{"formula": "polar orthorhombic (Pca21) Hf0.5Zr0.5O2 with Ge on 6.25% of the cation sites", "case": "(001) film at -2% biaxial strain, one quasi-random Hf15Zr15Ge2O64 cell", "xc": "r2SCAN+rVV10", "remark": "not checked against measurements", "a-axis lattice constant [Å]": 5.172, "b-axis lattice constant [Å]": 4.917, "c-axis lattice parameter [Å]": 5.114}
{"formula": "the gas-phase dissociative electron attachment e⁻ + BFBr2 → BFBr⁻ + Br", "xc": "ωB97M-V//ωB97X-D3(BJ)", "remark": "not checked against measurements", "thermochemical reaction threshold ΔE(0 K) [eV]": 2.57}
{"formula": "amorphous SiO₂ surface with an OH density of 4.1 nm⁻²", "case": "reaction O-H* + Ru(C6H6)(chd) → O-Ru(C6H6)(chd·H)* (Ru(C6H6)(chd) = (benzene)(1,3-cyclohexadiene)ruthenium) at a full inhibitor layer of acetic acid (bound by AcOH + OH* → C2H3O2* + H2O; 3.4 per nm²), 1.45 nm² periodic slab, gas held at 10 Pa", "xc": "transition-state theory on HSE06-D3(BJ)//r2SCAN+rVV10", "remark": "not checked against measurements; a spectator ligand has slipped on or left its metal; one patch of a glass that a learned potential made; the slab has a lower form; with estimated vibrations", "Arrhenius activation energy at 250 °C, relative to the adsorbed state [eV]": 2.89, "lg(k/s⁻¹) for the reaction starting from the adsorbed state, 250 °C": -15.3, "decadic logarithm of the reverse reaction rate constant, k in s⁻¹, at 250 °C": 0.9, "log₁₀ of the forward reaction rate per surface site (s⁻¹) at 250 °C, back reaction ignored": -22.6}
{"formula": "Ga dangling bond back-bonded to three N atoms near the Al₂SiO₅/GaN(0001) interface", "case": "Al₂SiO₅/GaN interface 1, gallium-polar (0001) orientation of the GaN, 0.8 Å into the GaN", "xc": "HSE", "remark": "one site in one model; this method failed its lab check on Si and SiC", "vertical transition level relative to the valence band maximum of GaN, q = 0 → +1 [eV]": 1.77, "Franck-Condon relaxation energy in charge state +1 after the vertical transition from 0 [eV]": 1.15, "ΔQ (+1/0) [amu^½ Å]": 3.9}
{"formula": "aqueous [Ni(C2H3N)(H2O)5]²⁺", "case": "octahedral, triplet, ligand bound by 1 N; ligand, in any protonation state: acetonitrile", "xc": "B3LYP-D4/C-PCM with no outer waters", "O–H bond length for the most positively charged H [Å]": 0.971, "zero-point vibrational energy (ZPVE) [kJ/mol]": 448.6, "coordination number of the Ni center": 6}
{"formula": "reaction Rh(acac)3(g) + 57/4 O2(g) → Rh(s) + 9 CO2(g) + 6 CO(g) + 21/2 H2O(g)", "case": "acac: acetylacetonate", "xc": "rev-vdW-DF2", "remark": "this method missed its lab check, putting depositions too far uphill", "ZPE-uncorrected reaction energy (electronic energies only) [eV]": -51.48, "Gibbs reaction energy at 200 °C, all gases at 1 bar each [eV]": -59.01, "Gibbs reaction energy at 300 °C, all gases at 1 bar each [eV]": -60.52, "Gibbs reaction energy at 400 °C, all gases at 1 bar each [eV]": -62.03}
{"formula": "Mo", "sg": "Im-3m", "case": "freestanding 0.62-nm-diameter nanowire oriented along the [100] direction, 6 atoms/cell", "xc": "r²SCAN", "g(EF), electronic density of states per atom at the Fermi level [states/(eV atom)]": 0.799}
{"formula": "gas-phase dissociative ionization e⁻ + SnMe2I → SnMe2 + I⁺ + 2 e⁻", "xc": "ωB97M-V//ωB97X-D3(BJ)", "remark": "not checked against measurements", "thermochemical reaction threshold ΔE(0 K) [eV]": 12.08}
{"formula": "greenockite (CdS)", "case": "P-for-Cd substitution (P_Cd)", "xc": "r2SCAN+rVV10 with HSE06 band edges", "remark": "an unsure finite-size correction; such peaks were too low in GaN", "PL peak position for radiative electron capture by the +3 charge state [eV]": 0.61}
{"formula": "molybdenum silicide Mo₃Si", "sg": "Pm-3n", "case": "isolated 0.43 nm thick (110) slab, atomic layers: 5, termination: Si on both faces", "xc": "r²SCAN", "g(EF), electronic density of states per atom at the Fermi level [states/(eV atom)]": 0.658}
{"formula": "indium gallium zinc oxide InGaZnO₄", "sg": "P2/m", "case": "vacancy–vacancy defect pair (V_O–V_O), Ga and Zn ordered in rows, charge +2, on the O site with 1 Zn at 1.98 Å and 3 In at 2.15 to 2.17 Å, atom: O with 2 Ga at 1.89 to 1.93 Å and 2 Zn at 2.04 to 2.09 Å, 4.3 Å from the defect", "xc": "PBEsol ΔSCF on r2SCAN geometries", "remark": "such values missed their lab check", "O 1s BE shift referenced to the same crystallographic site in the pristine host [eV]": 0.94, "O 1s XPS chemical shift vs. the mean of all oxygen sites in the defect-free crystal [eV]": 1.21}
{"formula": "Cl atom elimination upon electron attachment to isolated AlCl₃(AsH₃) yielding AlCl₂(AsH₃)⁻ as fragments held weakly together", "xc": "r2SCAN-D4//ωB97X-D3(BJ)", "remark": "not checked against measurements", "thermochemical reaction threshold ΔE(0 K) [eV]": 3.29}
{"formula": "gas-phase reaction SiH3 → SiH2 + H", "xc": "CCSD(T)//PBE0-D3(BJ)", "bond dissociation energy at 298 K (as an enthalpy) [kJ/mol]": 288.2}
{"formula": "Pca2_1 HfO₂ (111) slab in vacuum (8 cation layers)", "case": "spontaneous polarization along c, positive termination gains 1 F⁻ and negative termination has 1 O swapped for F, both per 45 Å²", "xc": "one-shot HSE06 on r2SCAN+rVV10 orbitals and geometries", "remark": "not checked against measurements", "surface energy γ (mean of both faces, relative to the crystal and free HF and H2O at 0 K) [J/m2]": 0.79, "excess energy over the bulk monoclinic (P21/c) polymorph and free HF and H₂O molecules at 0 K [meV per cation]": 209.4, "polymorph energy of the bulk from which the slab was cut, measured from the monoclinic (P21/c) bulk [meV per cation]": 71.9, "total-energy change from the pristine slab per charge pair introduced at the surfaces, with HF as reactant and H₂O as product (negative = exothermic) [eV]": -3.750, "Δ(E_vac − E_VBM) relative to the bare film (bulk VBM, mean of the two faces) [eV]": 0.20}
{"formula": "H/Si(001)-(2×1), H-covered everywhere but the reaction site", "case": "reaction CH3* + H* → CH4(g) (recombinative desorption) at neighbouring atoms of two dimers in one row (Si-CH3 and Ge-H), lateral cell area of 2.36 nm²", "xc": "rev-vdW-DF2//r2SCAN+rVV10", "remark": "not checked against measurements; a state with two lone dangling bonds may have a lower, spin-polarized form", "reaction energy with products at infinite separation [eV]": 1.71, "E_rxn, adsorbed final state, no desorption [eV]": 1.59, "desorption energy of the volatile product [eV]": 0.11}
{"formula": "the aqueous cleavage of the Y-O bond of Y(OH)2(H2O)-OSi(OH)3 (a cluster model of a silicate of Y) by HCl", "case": "3 further explicit waters, etchant at 1 mol/L, its parts already together, a path on which the metal first binds the new group", "xc": "ωB97M-V/C-PCM//B3LYP-D4", "remark": "this method missed its lab check; the change with temperature is unreliable; the metal has fewer neighbors than in many solids, so may react far more easily than its film; the metal may hold too few waters; ωB97M-V's barriers on metals are below measured ones; forms with a further bridge, which can be much lower, were left out", "per-bond log10 TST rate (rate in s⁻¹) for 1 M preassociated etchant at T = 80 °C": 6.5}
{"formula": "Ru(0001)-p(2×2)-O (θ = 1/4, hcp sites)", "case": "O atom (bonded to H and C, and to Ru of the surface; donating an H bond to O) of intact adsorbed iPrOH, adsorption density 0.99 nm⁻²", "xc": "r2SCAN on r2SCAN+rVV10 geometries", "ground-state partial charge on O from Bader analysis [e]": -1.20, "Bader charge on O in the core-hole state, including the charge of the hole [e]": -0.80, "number of electrons gained by the adsorbate on core-hole formation from Bader analysis, which overestimates the charge transfer": 0.29}
{"formula": "neutral F atom interacting with a neutral Mg atom in vacuum", "case": "most stable electronic state found, E = 0 for the dissociated atoms", "xc": "scalar-relativistic ωB97M-V", "remark": "not checked against measurements", "interaction energy ΔE_int at 0.1 Å [eV]": 8216.9, "interaction energy ΔE_int at 0.15 Å [eV]": 4262.1, "interaction energy ΔE_int at 0.2 Å [eV]": 2578.8, "interaction energy ΔE_int at 0.25 Å [eV]": 1677.0, "interaction energy ΔE_int at 0.3 Å [eV]": 1124.4, "interaction energy ΔE_int at 0.35 Å [eV]": 770.9}
{"formula": "LaIrSi3", "sg": "I4mm", "case": "r2SCAN structure", "xc": "HSE06 + Boltzmann transport with a constant mean free path", "remark": "the same calculation in r2SCAN missed its lab check", "ordinary low-field Hall coefficient RH for B ∥ a at 295 K (negative for electrons) [×10⁻¹⁰ m³/C]": 0.477, "RH (ordinary, B → 0, B ∥ c, T = 295 K, negative if electron-like) [×10⁻¹⁰ m³/C]": 3.07, "low-field ordinary Hall constant at 295 K, averaged over field directions (positive if hole-like) [×10⁻¹⁰ m³/C]": 1.34}
{"formula": "bare RuAl(110) surface", "case": "F atom (bonded to C; one of 6 alike) of intact adsorbed hexafluorobutadiene, adsorption density 1.00 nm⁻²", "xc": "PBEsol ΔSCF on r2SCAN+rVV10 geometries", "remark": "its lab check passed, but had no case like this; at best metastable, as a reacted form is lower", "F 1s BE (vs. EF, one-point calibration to experiment) [eV]": 685.97}
{"formula": "gaseous SnH3(SiH3)", "case": "name: trihydrido(silyl)tin", "xc": "ωB97M-V//ωB97X-D3(BJ)", "change in cation energy upon geometry optimization from the neutral structure [eV]": -0.96}
{"formula": "an isolated pair of neutral B and Mg atoms", "case": "lowest electronic state found, the interaction energy over the bare nuclei's repulsion", "xc": "scalar-relativistic r2SCAN", "remark": "not checked against measurements", "screening function φ(0.07 Å)": 0.640, "screening function φ(0.1 Å)": 0.547, "screening function φ(0.125 Å)": 0.480, "screening function φ(0.15 Å)": 0.424, "screening function φ(0.2 Å)": 0.340, "screening function φ(0.25 Å)": 0.284}
{"formula": "non-polar orthorhombic (Pbcn) HfO2 with Ce on 6.25% of the cation sites", "case": "stress-free, one quasi-random Hf30Ce2O64 cell", "xc": "r2SCAN+rVV10", "remark": "not checked against measurements", "energy relative to the polar o-phase (Pca2_1) [meV per formula unit]": 66.1}
{"formula": "In₂O₃ in the amorphous phase", "case": "O atom (bonded to 3 In; 2.83 Å from the defect) (the higher in shift of 2 such) at interstitial H (charge +1; as a hydroxyl; nearest metals In at 2.7 Å, In at 2.8 Å, In at 3.1 Å, In at 3.2 Å and In at 3.2 Å)", "xc": "r²SCAN", "remark": "not checked against measurements; a learned potential made the glass; includes a lasting rearrangement of the glass; without the cell's charged background, about 0.2 eV higher per unit of positive charge; with the core hole its sign may differ", "initial-state O 1s core-level binding energy shift relative to the O average in the defect-free film [eV]": -0.05, "O 1s BE shift (initial state only, same atom, defective minus pristine) [eV]": 0.09}